DFT results

formula, symmetry, method, average DOS within approximately ±0.2 eV of the Fermi level [states/eV per atom]
B4Mo3, "Immm, orthorhombic", LDA, 0.443